Simulation summary

Within LAK on r2SCAN geometries, an In atom (with a share of the trapped electrons; neighbours O at 2.20, 2.23, 2.25 and 2.27 Å; nearest metal Ga at 2.69 Å; 4.38 Å from the defect) at interstitial H (charge -1; as a hydroxyl; nearest metals Ga at 2.4 Å, Ga at 2.7 Å, Ga at 2.7 Å, Zn at 2.7 Å and Zn at 2.7 Å) in amorphous 1:3:2 indium-gallium-zinc oxide (remark: such values missed their lab check, which had only other elements; a learned potential made the glass; metals trap two of the electrons, and in HSE06 such forms are almost never as stable as charge +1; includes a lasting rearrangement of the glass) is found to have a C_Q(¹¹⁵In) of -218 MHz and an asymmetry parameter η of the electric field gradient tensor of 0.71.
The etch step *AlF + *O + HF(g) + HF(g) → *AlF-F + *O-H + HF(g) (HF splitting its H-F bond over AlF and O, with a second HF as the proton's relay) on a-Al2O3 with a surface fluorine concentration of 7.2 at./nm² (at a site with one Al that starts bonded to F at 1.78, O at 1.80, O at 1.88, O at 1.88 and O at 1.88 Å, 1.11 nm² cell) was studied in HSE06-D3(BJ)//r2SCAN+rVV10 (remark: not checked against measurements; a higher saddle may lie on the way; a lower path may exist; one patch of a glass that a learned potential made; one site of one small amorphous model; the surface is metastable, as it has a lower form), where its E_act (adsorbed reactants → TS) equals 0.61 eV, its transition-state energy minus the sum of the isolated reactant energies equals -1.37 eV and its reverse activation energy relative to the adsorbed products equals 0.39 eV.
the gas-phase Ta(CH3)3Cl2 + NH2 → Ta(CH2)(CH3)2Cl2 + NH3 abstraction transition state (doublet path) was studied in ωB97X-D3(BJ), where its breaking C–H bond length equals 1.30 Å, its Mayer bond order of the breaking C–H bond equals 0.53, its N···H separation in the nascent bond equals 1.43 Å and its Mayer bond index for the forming N-H bond equals 0.35.
gaseous TiH2 (name: titanium dihydride) was studied in binary-encounter-Bethe (BEB) theory on G0W0 levels//ωB97X-D3(BJ) (remark: not checked against measurements), where its ionization rate constant Kiz for Maxwellian electrons at Te = 2 eV equals 4.9e-16 m³/s, its ionization rate constant Kiz for Maxwellian electrons at Te = 3 eV equals 3e-15 m³/s, its ionization rate constant Kiz for Maxwellian electrons at Te = 5 eV equals 1.4e-14 m³/s and its ionization rate constant Kiz for Maxwellian electrons at Te = 10 eV equals 5.6e-14 m³/s.
Within r2SCAN molecular dynamics, one impact of a neutral 25 eV He atom on clean W(100) surface (incident along the normal, on a line that passes 0.93 Å from W at the top and 1.44 Å from W 1.5 Å below the top, slab at 0 K, depths below the host's highest atom, negative above it) (remark: one trajectory, not a mean) is found to have a projectile nearest-neighbour distance after 12.5 fs of 1.68 Å, a projectile nearest-neighbour distance after 14.6 fs of 1.47 Å, a projectile nearest-neighbour distance after 22 fs of 1.04 Å, a projectile nearest-neighbour distance after 55.8 fs of 1.54 Å, a projectile nearest-neighbour distance after 112.9 fs of 1.63 Å and a projectile nearest-neighbour distance after 186.1 fs of 1.72 Å.
the gas-phase ligand exchange Si(CH3)3(OCH3) + Al(CH3)3 → Si(CH3)4 + Al(CH3O)(CH3)2 was studied in PBE0-D3(BJ)//ωB97X-D3(BJ) (remark: not checked against measurements), where its ΔH of reaction at 298 K equals -38.3 kJ mol⁻¹.
An ordered monolayer of the amine C4H11N (R-NH2 → RNH2*, R = butyl) on bare tetragonal SrTiO3(001), TiO2-ended (4.95 molecules per nm², 3 per cell) was studied in rev-vdW-DF2 (remark: not checked against measurements), where its per-molecule reaction energy ΔEr (from the uncoated surface and gaseous reactant, ΔEr < 0 favorable) equals -1.29 eV and its area-normalized reaction energy with respect to the uncoated substrate and the vapor (negative values favorable) equals -6.4 eV/nm².
Interstitial vanadium diffusion in titanium monosilicide [Pnma] (axes b < c < a) was studied in DFT (r2SCAN), where its Bader charge on V at the saddle point equals 0.16 e, its local magnetic moment on V in the transition state equals 0 μ_B, its saddle-point relaxation volume equals 19.3 Å3, its d_min(V-Ti) at the TS equals 1.87 Å and its d_min(V-Si) at the TS equals 2.32 Å.
Within r2SCAN with a full core hole, an O atom (neighbours Ga at 1.81 Å (which has 4 O), Zn at 1.99 Å (4 O), In at 2.17 Å (5 O); 2.47 Å from the defect) at an O vacancy (charge +2; the missing O was bonded to 2 In, 1 Ga and 1 Zn; nearest metals Zn at 2.3 Å, In at 2.5 Å, In at 2.7 Å, Ga at 2.9 Å and In at 3.1 Å) in amorphous 3:1:1 indium-gallium-zinc oxide (1 eV broadening, energy scale calibrated to ZnO's measured peak) (remark: not checked against measurements; a learned potential made the glass) is found to have an O K-edge σ_abs at peak 1 of 4 of 0.95 Mb, an O K-edge XAS peak cross-section (peak 2 of 4) of 0.69 Mb, an O K-edge XANES peak cross-section (peak 3 of 4) of 0.84 Mb and an oxygen K-edge X-ray absorption cross section at peak 4 of 4 of 0.41 Mb.
Ta on Hf's site in HfZrO4 [Pc] (polar orthorhombic phase, Hf and Zr in alternate (001) planes, charge -2, spin 1/2, about C1 symmetry, nucleus: O with 1 Ta at 2.06 Å, 1 Hf at 2.13 Å and 1 Zr at 2.15 Å, 2.06 Å from the atom with the most spin) was studied in DD-PBE0 on HSE06 geometries (remark: this charge is never the stable one), where its ¹⁷O Fermi contact term equals 0.21 MHz, its A_dip(¹⁷O) (A∥ = A_iso + 2A_dip) equals -3.73 MHz, its ¹⁷O CQ equals 2.26 MHz and its site spin magnetisation (Voronoi-cell integration) equals 0.040 electrons.
the aqueous cleavage of the Si-O bond of SiF-O at a corner of the prism Si6O9, on the edge between its two triangles, whose other corners bear H (a cluster model of SiO2) by HF2⁻ (3 further explicit waters, etchant at 1 mol/L, associative path) was studied in PBE0-D3(BJ)/SMD//B3LYP-D4 (remark: this method missed its lab check), where its Gibbs free energy of the fourth transition state (Si-O bond cleavage) relative to the separated reactants at 25 °C equals 14.3 kJ mol⁻¹ and its Gibbs free energy change from the separated reactants to the product complex at 25 °C equals -9.3 kJ mol⁻¹.
Within PBEsol on rescaled r2SCAN geometries, Ar migration by the interstitial mechanism in TiSi2 [Cmcm] (on the way Ar takes a site of Si and pushes that atom out) (remark: not checked against measurements; the lowest interstitial has a host atom off its site, which may take a high barrier to reach; the small cell strains the interstitial, raising its energy; the small cell strains the saddle, raising its energy; the barrier within one plane is at rougher settings; one hop wasn't confirmed by a DFT saddle, so a barrier may be higher; a lower path may have been missed; reaching this path from the most stable site may cost more) is found to have an activation energy for migration in the (010) plane neglecting zero-point energy of 0.99 eV and an Em in the (010) plane (incl. r2SCAN ZPE) of 0.98 eV.
Within r2SCAN ΔSCF on r2SCAN+rVV10 geometries, a surface Si atom (bonded to 3 N, and to O of the adsorbate; 0.1 Å below the adsorbate-free surface's top heavy atom) beside reacted O3 (split into OH (with H from the slab, on Si), O (on Si) and O (on N)) on β-Si3N4(0001) with 6.0 Si-H and 6.0 NH per nm² (coverage 0.67 per nm²) (remark: its lab check passed, but had no case like this; other products may be lower) is found to have an EB(Si 2p3/2) (adsorbate-free surface E_vac = 0, calibrated to one experimental line) of 106.11 eV, a Si 2p3/2 chemical shift referenced to the substrate's own Si 2p3/2 line of 0.48 eV, an initial-state contribution to the Si 2p3/2 core-level shift relative to the substrate peak of 0.28 eV and a final-state relaxation term in BE(Si 2p3/2) − BE(substrate Si 2p3/2) of 0.20 eV.
Within rev-vdW-DF2, SiH3SiH2 adsorbed on the Si-precovered (13.7 nm⁻²), Co/Si-terminated (100) surface of CoSi (1.17 nm² cell) is found to have a net Bader charge of the adsorbate of 0.06 e, a ΔΦ_ads of -0.02 eV and a highest adsorbate normal-mode frequency (harmonic approximation) of 2152 cm⁻¹.
Vacancy-assisted vanadium migration in IrAl [Pm-3m] (on Ir's site, paired with a vacancy of Ir) was studied in RPBE on r2SCAN geometries (remark: not checked against measurements; an upper bound; activation energies built on it missed their lab check), where its activation energy for migration in three dimensions equals 4.51 eV and its E_saddle,max (solute hops) − E_min (solute–vacancy pair) equals 2.99 eV.
polar orthorhombic (Pca21) HfO2 with Ca on 6.25% of the cation sites and compensating vacancies on 3.12% of the O sites ((111) film at 0% biaxial strain, one quasi-random Hf30Ca2O62 cell, uniform polarization reversal through the tetragonal structure) was studied in DFT-PBEsol (remark: the same calculation in r2SCAN+rVV10 missed its lab check; the tetragonal structure is distorted; real films switch at far lower fields), where its ideal coercive field from the steepest point of the switching energy profile, forward equals 15.5 MV/cm and its Ec (intrinsic, max. path slope, backward) equals 10.5 MV/cm.